With HSE06 on r²SCAN geometries, we obtain for a Ga atom (bonded to 4 O at 1.80 to 1.86 Å) in amorphous InGaZnO4 (a-InGaZnO4) (defect-free, quenched sample 1) (remark: such values missed their lab check; a learned potential made the glass) a C_Q(⁷¹Ga) of 12.8 MHz.
Calculations on a Ga atom (bonded to 4 O; 3.59 Å from the defect) at an O vacancy (charge +2; the missing O was bonded to 4 Ga; nearest metals Ga at 2.1 Å, Ga at 2.2 Å, Ga at 2.3 Å, Ga at 2.4 Å and Ga at 3.3 Å) in amorphous Ga2O3 with HSE06 on r²SCAN geometries (remark: such values missed their lab check; a learned potential made the glass; the sign means little, as η is near 1) yield a C_Q(⁷¹Ga) of -14.4 MHz.
Calculations on a Ga atom (with a share of the trapped electrons; neighbours O at 1.88, 1.90 and 1.94 Å; nearest metal Ga at 2.41 Å; 4.46 Å from the defect) at interstitial H (charge -1; as a hydroxyl; nearest metals Ga at 2.4 Å, Ga at 2.5 Å, Zn at 2.5 Å, Ga at 2.7 Å and Ga at 2.9 Å) in Ga-Zn-O in the amorphous phase (Ga:Zn at. ratio 1:1) with r²SCAN (remark: such values missed their lab check; a learned potential made the glass; metals trap two of the electrons, and in HSE06 such forms are almost never as stable as charge +1; includes a lasting rearrangement of the glass) yield a C_Q(⁷¹Ga) of -20.6 MHz and an electric field gradient asymmetry parameter of 0.45.
With r²SCAN with semicore states, we obtain for a Ga atom (bonded to 4 O at 1.81 to 1.93 Å) in amorphous multicomponent oxide with In, Ga and Zn cations in a mole ratio of 1:3:6 (defect-free, quenched sample 3) (remark: such values missed their lab check; a learned potential made the glass) a C_Q(⁷¹Ga) of 24.8 MHz.
With HSE06 on r²SCAN geometries, we obtain for a Ga atom (bonded to 5 O; 3.79 Å from the defect) at an O vacancy (charge 0; the missing O was bonded to 1 In, 1 Ga and 2 Zn; nearest metals Ga at 1.5 Å, Zn at 1.5 Å, Zn at 2.3 Å, In at 2.7 Å and Ga at 3.4 Å) in amorphous multicomponent oxide with In, Ga and Zn cations in a mole ratio of 1:3:2 (remark: such values missed their lab check; a learned potential made the glass) a C_Q(⁷¹Ga) of -9.0 MHz.
Calculations on a Ga atom (bonded to 4 O at 1.80 to 1.89 Å) (the higher in coupling of 2 such) in Ga-Zn-O in the amorphous phase (Ga:Zn at. ratio 5:1) (defect-free, quenched sample 2) with r²SCAN (remark: such values missed their lab check; a learned potential made the glass) yield a C_Q(⁷¹Ga) of -14.9 MHz and an electric field gradient asymmetry parameter of 0.53.
Calculations on a Ga atom (with a share of the trapped electrons; neighbours O at 1.85, 1.89 and 1.92 Å; nearest metal In at 2.69 Å; 1.4 Å from the defect) at an O vacancy (charge 0; the missing O was bonded to 3 In and 1 Ga; nearest metals Ga at 1.4 Å, In at 1.8 Å, In at 2.3 Å, In at 2.9 Å and Ga at 3.7 Å) in amorphous multicomponent oxide with In, Ga and Zn cations in a mole ratio of 3:2:1 with LAK on r²SCAN geometries (remark: such values missed their lab check; a learned potential made the glass; the structure isn't a minimum in HSE06) yield a C_Q(⁷¹Ga) of -15.7 MHz and an electric field gradient asymmetry parameter of 0.46.
With HSE06 on r²SCAN geometries, we obtain for a Ga atom (neighbours O at 1.84, 1.85, 1.86 and 1.89 Å; nearest metal Ga at 2.97 Å; 2.32 Å from the defect) at interstitial H (charge +1; as a hydroxyl; nearest metals Ga at 2.3 Å, Zn at 2.6 Å, Ga at 2.9 Å, In at 3.1 Å and Ga at 3.2 Å) in amorphous multicomponent oxide with In, Ga and Zn cations in a mole ratio of 2:2:1 (remark: such values missed their lab check; a learned potential made the glass; includes a lasting rearrangement of the glass) a C_Q(⁷¹Ga) of 15.2 MHz and an electric field gradient asymmetry parameter of 0.13.
Calculations on a Ga atom (bonded to 4 O; 3.51 Å from the defect) at an O vacancy (charge 0; the missing O was bonded to 3 In and 1 Ga; nearest metals Ga at 1.6 Å, In at 1.9 Å, In at 2.4 Å, In at 2.4 Å and Ga at 3.5 Å) in amorphous In-Ga-Zn oxide (In:Ga:Zn = 2:1:2) with r²SCAN (remark: such values missed their lab check; a learned potential made the glass; the sign means little, as η is near 1) yield a C_Q(⁷¹Ga) of 22.8 MHz and an electric field gradient asymmetry parameter of 0.90.
With HSE06 on r²SCAN geometries, we obtain for a Ga atom (bonded to 5 O at 1.89 to 2.01 Å) in amorphous In-Ga oxide (In:Ga = 1:2) (defect-free, quenched sample 2) (remark: such values missed their lab check; a learned potential made the glass; the sign means little, as η is near 1) a C_Q(⁷¹Ga) of -14.8 MHz.
With r²SCAN, we obtain for a Ga atom (bonded to 5 O; 2.34 Å from the defect) at an O vacancy holding two H (charge +2; as one H on metal and a hydroxyl; the missing O was bonded to 1 In and 3 Zn; nearest metals In at 2.0 Å, Zn at 2.1 Å, Zn at 2.3 Å, Zn at 2.8 Å and Zn at 3.1 Å) in amorphous multicomponent oxide with In, Ga and Zn cations in a mole ratio of 3:1:1 (remark: such values missed their lab check; a learned potential made the glass) a C_Q(⁷¹Ga) of 13.2 MHz and an electric field gradient asymmetry parameter of 0.86.
With LAK on r²SCAN geometries, we obtain for a Ga atom (bonded to 4 O; 3.78 Å from the defect) at interstitial H (charge +1; as a hydroxyl; nearest metals In at 2.7 Å, Ga at 2.7 Å, In at 2.7 Å, Ga at 2.8 Å and In at 2.9 Å) in amorphous In-Ga oxide (In:Ga = 1:1) (remark: such values missed their lab check; a learned potential made the glass; includes a lasting rearrangement of the glass) a C_Q(⁷¹Ga) of 8.0 MHz.
Calculations on a Ga atom (bonded to 4 O at 1.78 to 1.88 Å) in In-Ga-O in the amorphous phase (In:Ga at. ratio 3:1) (defect-free, quenched sample 3) with HSE06 on r²SCAN geometries (remark: such values missed their lab check; a learned potential made the glass; the sign means little, as η is near 1) yield a C_Q(⁷¹Ga) of 19.0 MHz.
With r²SCAN, we obtain for a Ga atom (bonded to 4 O; 2.63 Å from the defect) at an O vacancy holding two H (charge +2; as one H on metal and a hydroxyl; the missing O was bonded to 3 Ga; nearest metals Ga at 2.0 Å, Ga at 2.2 Å, Ga at 2.6 Å, Ga at 3.2 Å and Ga at 3.4 Å) in In-Ga-O in the amorphous phase (In:Ga at. ratio 1:5) (remark: such values missed their lab check; a learned potential made the glass) a C_Q(⁷¹Ga) of 14.2 MHz and an electric field gradient asymmetry parameter of 0.79.
Calculations on a Ga atom (bonded to 5 O at 1.88 to 2.07 Å) in amorphous In-Ga-Zn oxide (In:Ga:Zn = 4:1:1) (defect-free, quenched sample 1) with HSE06 on r²SCAN geometries (remark: such values missed their lab check; a learned potential made the glass; the sign means little, as η is near 1) yield a C_Q(⁷¹Ga) of 8.9 MHz.
Calculations on a Ga atom (bonded to 4 O; 3.84 Å from the defect) at an O vacancy (charge 0; the missing O was bonded to 1 In and 2 Ga; nearest metals Ga at 1.6 Å, Ga at 1.7 Å, In at 2.0 Å, Ga at 3.0 Å and Ga at 3.3 Å) in amorphous multicomponent oxide with In, Ga and Zn cations in a mole ratio of 1:4:1 with LAK on r²SCAN geometries (remark: such values missed their lab check; a learned potential made the glass; the sign means little, as η is near 1) yield a C_Q(⁷¹Ga) of 13.4 MHz.